DFT results

With DFT (PBE), we obtain for Pt4GeSi3 in Pm (-1% biaxial strain in the (001) plane) a distance from platinum to the furthest atom in its first coordination sphere of 3.041 Å and a strain perpendicular to the (001) plane of 1.015 %.

Calculations on monoclinic GePtSiV in Pm, No. 6 (+1.5% equibiaxial strain in (001)) with DFT (PBEsol) yield a distance from platinum to the furthest atom in its first coordination sphere of 3.310 Å and a strain perpendicular to the (001) plane of -1.384 %.

Calculations on monoclinic PtSe8Sn3 in C2/m, No. 12 (+1% equibiaxial strain in (001)) with rev-vdW-DF2 yield a distance from platinum to the furthest atom in its first coordination sphere of 2.542 Å and a strain perpendicular to the (001) plane of -0.467 %.

With r2SCAN meta-GGA, we obtain for monoclinic GePd2Pt2Si3 in Pm, No. 6 (at a pressure of 20 GPa) a distance from platinum to the furthest atom in its first coordination sphere of 2.888 Å and a relative volume change of -8.983 %.

Calculations on orthorhombic PtSiZr in Pnma, No. 62 (+1.5% equibiaxial strain in (001)) with DFT (PBEsol) yield a distance from platinum to the furthest atom in its first coordination sphere of 2.585 Å and a strain perpendicular to the (001) plane of -1.005 %.

Calculations on PtNiGe2 in Pmc21 (-1% uniaxial strain along [001]) with DFT (PBE) yield a distance from platinum to the furthest atom in its first coordination sphere of 2.955 Å and a mean transverse normal strain of 0.393 %.

Calculations on orthorhombic Fe3Ni3Pt2 in Pmmm, No. 47 (-1% equibiaxial strain in (010)) with DFT (PBEsol) yield a distance from platinum to the furthest atom in its first coordination sphere of 2.581 Å and a strain perpendicular to the (010) plane of 1.060 %.

Calculations on orthorhombic Mo2PdPt3 in Pmm2, No. 25 (+1% equibiaxial strain in (001)) with DFT (PBEsol) yield a distance from platinum to the furthest atom in its first coordination sphere of 2.811 Å and a strain perpendicular to the (001) plane of -0.633 %.

With DFT (PBE), we obtain for RuFe5Pt2 in Cmmm a distance from platinum to the furthest atom in its first coordination sphere of 2.697 Å.

Calculations on Mo2PtAg in Pmm2 (-1% uniaxial strain along [001]) with DFT (PBE) yield a distance from platinum to the furthest atom in its first coordination sphere of 2.894 Å and a mean transverse normal strain of 0.260 %.

With DFT (PBE), we obtain for monoclinic Co2O4PdPt in C2/m, No. 12 (+1% axial strain in the [001] direction) a distance from platinum to the furthest atom in its first coordination sphere of 2.003 Å and a mean transverse normal strain of -0.235 %.

Calculations on Co3Pt2Cu3Al8 in Pmm2 with DFT (PBEsol) yield a distance from platinum to the furthest atom in its first coordination sphere of 3.183 Å.